Q: What does r2SCAN+rVV10 give for wurtzite AlN with 41.7% Sc on the cation sublattice ((0001) film, biaxial strain ε = +1%, one quasi-random cation arrangement in an Al₂₈Sc₂₀N₄₈ cell) (remark: not checked against measurements)?
A: The longitudinal wave velocity along the c axis at constant electric displacement is 8.17 km/s.

Q: What does optB88-vdW//rev-vdW-DF2 give for the cyclic adsorbate cyclo[CH(O)CHCH₂CHCHCH] on a Rh(211) slab (remark: the same calculation in rev-vdW-DF2 missed its lab check)?
A: The formation energy w.r.t. H₂O(g) + CH₄(g) + H₂(g) is 5.09 eV.

Task: estimate the r2SCAN-D4//ωB97X-D3(BJ) result for the gas-phase dissociative ionization e⁻ + GeMe(OH) → GeMe⁺ + OH + 2 e⁻ (remark: not checked against measurements).
Answer: thermodynamic threshold energy at 0 K 11.45 eV

Task: estimate the LAK + Boltzmann transport with a constant relaxation time result for IrTe2 (C2/m) (r2SCAN structure, axes b < c < a) (remark: the same calculation in r2SCAN missed its lab check on Hall coefficients for a constant mean free path; so anisotropic that a polycrystal's value can lie far from the mean).
Answer: directionally averaged low-field Hall coefficient R0 at T = 295 K -1.08 ×10⁻¹⁰ m³/C

Q: What does HSE06 on r2SCAN+rVV10 geometries give for polar o-ZrO₂ with 6.25% of the cations replaced by Ge (0 GPa, one Zr₃₀Ge₂O₆₄ quasirandom supercell, lowest of the unconstrained ferroelectric switching paths found, 32 formula units)?
A: The calculated electronic band gap (at the transition state) is 5.56 eV.

Q: What does rev-vdW-DF2 give for the reaction NH2* → NH* + H* on Si-terminated TiSi(210) (axes b < c < a) (remark: not checked against measurements)?
A: The reaction energy with each species adsorbed separately is -0.46 eV.

Q: What does PBE0-D3(BJ)//ωB97X-D3(BJ) give for the gas-phase ion-pair formation e⁻ + PO2Br → POBr⁺ + O⁻ + e⁻ (remark: not checked against measurements)?
A: The thermodynamic threshold energy at 0 K is 14.04 eV.

Q: What does r2SCAN+rVV10 give for the band of the bend of NH bonded to two Si (the higher in wavenumber of 2 such; 2 modes per cell) at the reacting site before the step N-H* + MoF6 → N-MoF5* + HF on β-Si3N4(0001) with 6.0 NH2 and 6.0 NH per nm² (1.5 nm² cell) (remark: such values missed their lab check in r2SCAN+rVV10)?
A: The lowest harmonic frequency in the band is 1210 1/cm, the harmonic vibrational frequency of the band's highest mode is 1226 1/cm, the ν̃_harm (E ⊥ surface) is 1225 1/cm and the harmonic frequency ω as probed by a surface-parallel IR field is 1215 1/cm.

Q: What does rev-vdW-DF2//r2SCAN+rVV10 give for the reaction O-AlMe(OiPr)* + O3 → O-Al(OiPr)(OOOMe)* (oxidant's insertion; following O-H* + AlMe2(OiPr) → O-AlMe(OiPr)* + CH4; the grafted Al is bonded to one O and one OH of the surface) on α-cristobalite SiO2(101) with 4.9 single silanols per nm² (1.63 nm² cell) (remark: not checked against measurements)?
A: The adsorption energy before reaction (negative if bound) is -0.24 eV and the energy change on going from the separated reactants to the product is -3.19 eV.

Q: What does r2SCAN meta-GGA give for the bcc Mo(110) / C2/m CuAl(010) junction (listed bottom to top, common cell with 19:2 surface unit cells, peak strain 0.6%, successive crystals' close-packed directions rotated 2°) (remark: an idealized interface)?
A: The vertical spacing between the top Mo plane and the bottom CuAl plane is 2.26 Å, the shortest Mo–Al bond across the interface of lower Mo and upper CuAl is 2.62 Å and the shortest Mo–Cu bond across the interface of lower Mo and upper CuAl is 2.61 Å.

Task: estimate the B2GP-PLYP-D3(BJ)//ωB97X-D3(BJ) result for the reaction VO(NH₂)₃(g) + e⁻ → VO(NH₂)₂⁺(g) + NH₂⁻(g) + e⁻ (remark: not checked against measurements).
Answer: thermodynamic threshold energy at 0 K 10.08 eV

Q: What does HSE06 hybrid DFT give for a vacancy of Hf in HfSiO4 (I41/amd) (charge -3, spin 1/2, about Cs symmetry, nucleus: Hf with 8 O at 2.11 to 2.26 Å, 4.56 Å from the atom with the most spin) (remark: this charge is never the stable one)?
A: The site spin magnetisation (Voronoi-cell integration) is -0.001 electrons and the Nd↑ − Nd↓ in the atom's PAW sphere is -0.001 electrons.